formula & case & method & remark & ⁷¹Ga quadrupolar coupling constant C_Q [MHz] \\
\hline
InGaZnO$_4$ with an amorphous structure & Ga atom (bonded to 4 O at 1.81 to 1.93 Å), quenched structure 3, no defects & LAK on r2SCAN geometries & such values missed their lab check; a learned potential made the glass & 29.9 \\